Computed values

| compound | symmetry | functional | volume per atom [Å^3/atom] |
|---|---|---|---|
| ordered Sn<sub>0.5</sub>Si<sub>0.5</sub>O<sub>2</sub> | Cmmm | DFT (PBE) | 10.3 |